DFT results

Ca3ScPd4 (space group P4/mmm) by DFT (r2SCAN) -> mean Bader effective charge QB of Ca 1.33 e, mean Bader effective charge QB of Sc 1.61 e, mean Bader effective charge QB of Pd -1.40 e
Co3Pd5 (space group P4/mmm) by DFT (r2SCAN) -> mean Bader effective charge QB of Co 0.46 e, mean Bader effective charge QB of Pd -0.27 e
YZr3Rh4 (space group R-3m) by DFT (r2SCAN) -> mean Bader effective charge QB of Y 1.65 e, mean Bader effective charge QB of Zr 1.58 e, mean Bader effective charge QB of Rh -1.60 e
Ca2ScRh7P3 (space group I-4m2) by DFT (r2SCAN) -> mean Bader effective charge QB of Ca 1.41 e, mean Bader effective charge QB of Sc 1.64 e, mean Bader effective charge QB of Rh -0.49 e, mean Bader effective charge QB of P -0.34 e
Hf3ZrC4 (space group Pm-3m) by DFT (r2SCAN) -> mean Bader effective charge QB of Hf 2.06 e, mean Bader effective charge QB of Zr 2.01 e, mean Bader effective charge QB of C -2.05 e
C13H18N2OS (space group Cc) by r2SCAN+rVV10 -> mean Bader effective charge QB of C 0.21 e, mean Bader effective charge QB of H 0.06 e, mean Bader effective charge QB of O -1.16 e, mean Bader effective charge QB of N -1.28 e, mean Bader effective charge QB of S -0.12 e
Pt (space group I4/mmm) by DFT (r2SCAN) -> mean Bader effective charge QB of Pt 0.00 e
C20H16Br2Fe2 (space group P21/c) by r2SCAN+rVV10 -> mean Bader effective charge QB of Fe 0.83 e, mean Bader effective charge QB of C -0.14 e, mean Bader effective charge QB of H 0.09 e, mean Bader effective charge QB of Br -0.08 e
Sr12Zn6Al (space group Im-3) by DFT (r2SCAN) -> mean Bader effective charge QB of Sr 1.11 e, mean Bader effective charge QB of Zn -1.57 e, mean Bader effective charge QB of Al -2.85 e
Zr2IrCu (space group Fm-3m) by DFT (r2SCAN) -> mean Bader effective charge QB of Zr 1.57 e, mean Bader effective charge QB of Ir -2.37 e, mean Bader effective charge QB of Cu -0.77 e
Sc4MgRhCu2 (space group R-3m) by DFT (r2SCAN) -> mean Bader effective charge QB of Sc 1.40 e, mean Bader effective charge QB of Mg 1.02 e, mean Bader effective charge QB of Rh -2.30 e, mean Bader effective charge QB of Cu -2.17 e
Ga2GeBi (space group I-42d) by r2SCAN+rVV10 -> mean Bader effective charge QB of Ga 0.26 e, mean Bader effective charge QB of Ge -0.32 e, mean Bader effective charge QB of Bi -0.20 e
TlMnBr2Cl (space group P4/mmm) by r2SCAN+U+rVV10 -> mean Bader effective charge QB of Tl 0.77 e, mean Bader effective charge QB of Mn 1.40 e, mean Bader effective charge QB of Br -0.71 e, mean Bader effective charge QB of Cl -0.76 e
CeNi3In6 (space group Pmmn) by DFT (r2SCAN) -> mean Bader effective charge QB of Ce 1.37 e, mean Bader effective charge QB of Ni -0.52 e, mean Bader effective charge QB of In 0.03 e
MnZrSnO6 (space group P42nm) by r2SCAN+U -> mean Bader effective charge QB of Mn 2.08 e, mean Bader effective charge QB of Zr 2.72 e, mean Bader effective charge QB of Sn 2.60 e, mean Bader effective charge QB of O -1.23 e
SmMn7O12 (space group Im-3) by r2SCAN+U -> mean Bader effective charge QB of Sm 2.23 e, mean Bader effective charge QB of Mn 1.81 e, mean Bader effective charge QB of O -1.24 e
La5O4(SeO3)2Cl3 (space group C2/m) by DFT (r2SCAN) -> mean Bader effective charge QB of La 2.18 e, mean Bader effective charge QB of Se 2.11 e, mean Bader effective charge QB of Cl -0.78 e, mean Bader effective charge QB of O -1.28 e
HfTiCu4Al2 (space group P4/mmm) by DFT (r2SCAN) -> mean Bader effective charge QB of Hf 1.47 e, mean Bader effective charge QB of Ti 1.35 e, mean Bader effective charge QB of Cu -1.26 e, mean Bader effective charge QB of Al 1.12 e
C12H16N2O3 (space group P-1) by r2SCAN+rVV10 -> mean Bader effective charge QB of C 0.29 e, mean Bader effective charge QB of H 0.10 e, mean Bader effective charge QB of O -1.03 e, mean Bader effective charge QB of N -1.00 e
K2PuHfTe4 (space group P2/m) by r2SCAN+rVV10 -> mean Bader effective charge QB of K 0.78 e, mean Bader effective charge QB of Pu 1.47 e, mean Bader effective charge QB of Hf 1.79 e, mean Bader effective charge QB of Te -1.21 e
Sc3ZrZn4 (space group P4/mmm) by DFT (r2SCAN) -> mean Bader effective charge QB of Sc 1.45 e, mean Bader effective charge QB of Zr 1.08 e, mean Bader effective charge QB of Zn -1.36 e
C16H38N4O4 (space group P-1) by r2SCAN+rVV10 -> mean Bader effective charge QB of C 0.34 e, mean Bader effective charge QB of H 0.13 e, mean Bader effective charge QB of O -1.24 e, mean Bader effective charge QB of N -1.34 e
Cu5Au2Zn5 (space group C2/m) by DFT (r2SCAN) -> mean Bader effective charge QB of Cu -0.02 e, mean Bader effective charge QB of Au -0.79 e, mean Bader effective charge QB of Zn 0.33 e
TiTaMo4 (space group Cmmm) by DFT (r2SCAN) -> mean Bader effective charge QB of Ti 1.22 e, mean Bader effective charge QB of Ta 0.37 e, mean Bader effective charge QB of Mo -0.40 e